Simulation summary

* TaCp(CO) adsorbed on Al-terminated Al3Ta(110): r2SCAN+rVV10//rev-vdW-DF2 (remark: the same calculation in rev-vdW-DF2 missed its lab check) formation energy w.r.t. Ta(s) + CH4(g) + H2O(g) + H2(g) 6.49 eV
* F on O's site in amorphous InGaZnO4 of low density (5.53 g/cm³), at an O site originally bonded to Ga at 1.87 Å, In at 2.11 Å, In at 2.24 Å, In at 2.42 Å, Fermi level at the conduction band minimum, against ½F2 and ½O2: HSE06 (relaxed in HSE06) (remark: a learned potential made the glass; not checked against measurements; one site in one model; includes a lasting rearrangement of the glass) E_form, charge state +1 -0.80 eV, E_form, charge state -1 1.01 eV
* SiCl3 adsorbed on Rh(211): optB88-vdW//rev-vdW-DF2 (remark: the same calculation in rev-vdW-DF2 missed its lab check; some starts fell apart, so it may be short-lived) E_form (ref. HCl(g), SiH4(g), H2(g)) -4.55 eV
* oxygen interstitial defect in amorphous In-Ga-Zn oxide of metal composition In:Ga:Zn = 2:1:2, at a site where it rests at charge 0 as a peroxide ion, with O bonded to Ga at 1.88 Å, Zn at 2.01 Å, and O bonded to In at 2.12 Å, Zn at 2.16 Å, In at 2.50 Å, Fermi level at the conduction band minimum, against ½O2: HISS (remark: a learned potential made the glass; not checked against measurements, and a related check on crystals missed; a single hole may be bound too weakly; one site in one model) E_form, charge state -1 0.25 eV